Simulation summary

Within DFT (r2SCAN), Tl3VO4 (space group I-42m) is found to have a volume of 20.9 Å3/atom.